First-principles data

Sc2Pd3Sn2 [R3m], (11-20) surface, 4.5 Å film / LDA (remark: doubtful: it includes the strain energy of another functional's geometry) / surface formation energy 1.5 J m⁻²
ZnIn<sub>4</sub>P<sub>4</sub>S(11-20) slab [R3m], slab thickness = 4.1 Å / SCAN+rVV10 (remark: doubtful: it includes the strain energy of another functional's geometry) / surface formation energy 0.6 J m⁻²
NbSiSb(100) slab [P4/nmm], slab thickness = 3.6 Å / r2SCAN / surface formation energy 1.6 J m⁻²
Co-Pd-Ni compound Co<sub>6</sub>PdNi [P3m1], (11-20) surface plane, slab thickness = 5.0 Å / r²SCAN+rVV10 (remark: doubtful: it includes the strain energy of another functional's geometry) / surface formation energy 2.5 J m⁻²
Mg<sub>2</sub>Cd<sub>3</sub>S<sub>3</sub>Se<sub>2</sub>(11-20) slab [R3m], slab thickness = 6.2 Å / HSE06 / surface formation energy 0.4 J m⁻²
indium aluminum antimonide In<sub>2</sub>AlSb<sub>3</sub> [Imm2], (010) surface plane, slab thickness = 13.5 Å / vdW-DF3-opt2 (remark: doubtful: it includes the strain energy of another functional's geometry) / surface formation energy 0.5 J m⁻²
hafnium cobalt germanide Hf<sub>3</sub>CoGe<sub>2</sub> [Pnma], (001) surface plane, slab thickness = 5.1 Å / r2SCAN / surface formation energy 1.9 J m⁻²
cobalt digermanide(100) slab [C2/m], slab thickness = 7.2 Å / SOGGA (remark: doubtful: it includes the strain energy of another functional's geometry) / surface formation energy 1.4 J m⁻²